DFT results

When HfO2 (polar orthorhombic Pca2₁) doped with Gd on 6.25% of the cation sublattice and charge-balanced by vacancies on 1.56% of O sites ((001) film at +1% biaxial strain, one quasi-random Hf30Gd2O63 cell, single domain, axis 1 the long one and 3 along the polarization as counted from fluorite) is calculated with r2SCAN+rVV10 (remark: not checked against measurements), the d33,f along the film normal is -4.61 pm/V. We ran r2SCAN on an O atom (bonded to 1 In and 3 Zn; 3.98 Å from the defect) at an O vacancy holding two H (charge +2; as one H on metal and a hydroxyl; the missing O was bonded to 2 Ga and 1 Zn; nearest metals Ga at 1.7 Å, Ga at 1.9 Å, In at 4.0 Å, Ga at 4.0 Å and Zn at 4.2 Å) in amorphous InGaZnO4 with a low mass density of 5.24 g cm⁻³ (remark: such values missed their lab check; a learned potential made the glass) and found that its ¹⁷O QCC (C_Q) is -1.86 MHz and its η (EFG) is 0.40. When a short-circuited capacitor of tetragonal P4mm BaTiO3(001) with Ir-terminated IrAl(001) electrodes (17 cation planes thick, ending in BaO, CsCl-type IrAl strained to fit the film, abrupt single-domain model) is calculated with LDA on r2SCAN+rVV10 geometries (remark: the same calculation in HSE06 missed its lab check; the electrode is strained by up to 6.2%; carriers spilled into the film in r2SCAN+rVV10, so barriers and fields reflect a pinned band edge, not the interface), the Schottky barrier for electrons ΦBn (P away from the contact) is -0.31 eV, the electron SBH at the interface on the head side of the polarization vector is 0.45 eV, the hole Schottky barrier height with polarization pointing away from the interface is 2.10 eV and the hole barrier Φh at the interface with positive bound polarization charge is 1.34 eV. We ran ωB97M-V//ωB97X-D3(BJ) on the gas-phase oxidative addition CuCl + H2O → CuH(OH)Cl (remark: this method missed its lab check on activation energies) and found that its TS enthalpy relative to isolated reactants (triplet surface, T = 298 K) is 293.4 kJ mol⁻¹. When the gas-phase oxidative addition WCp2 + H2 → WH2Cp2 is calculated with ωB97X-D3(BJ) (remark: spin-contaminated), the S(TS) − S(separated reactants) at 298 K and 1 bar on the singlet spin surface is -111.7 J/(mol K) and the ZPE correction to the singlet barrier height measured from the isolated reactants is 4.2 kJ mol⁻¹. We ran LAK ΔSCF on r2SCAN geometries on a Zn atom (with a share of the trapped electrons; neighbours O at 1.92, 1.98 and 2.07 Å; nearest metal In at 2.62 Å; 4.04 Å from the defect) at interstitial H (charge -1; as a hydroxyl; nearest metals Zn at 2.4 Å, Zn at 2.4 Å, Zn at 2.6 Å, In at 2.9 Å and In at 3.0 Å) in amorphous multicomponent oxide with In, Ga and Zn cations in a mole ratio of 2:1:2 (remark: not checked against measurements; a learned potential made the glass; it may ionize in a larger cell; metals trap two of the electrons, and in HSE06 such forms are almost never as stable as charge +1; includes a lasting rearrangement of the glass; without the cell's charged background, about 0.2 eV higher per unit of positive charge) and found that its core-electron binding energy shift ΔCEBE of Zn 2p from the Zn mean in the defect-free film is -0.86 eV. We ran r2SCAN with HSE06 band edges on substitutional Ge on the Zr site (Ge_Zr) in HZO (HfZrO4) (P21) (an ordered alloy) and found that its lowest stable net charge is -2 e. When the intermediate in the aqueous cleavage of the In-O bond of In(OH)2(H2O)-OIn(OH)2(H2O) (a cluster model of In2O3) by two HF (3 further explicit waters, etchant at 1 mol/L, its parts already together, a path on which the metal first binds the new group; at this point: with the bond whole and a new group other than water on the metal) is calculated with ωB97M-V/SMD//B3LYP-D4, the Wiberg bond order between the central In and the leaving O is 0.32, the IAO charge on the central In atom is 1.61 e, the q_IAO(leaving O) is -0.87 e and the Wiberg index of the In–F bond just formed is 0.45.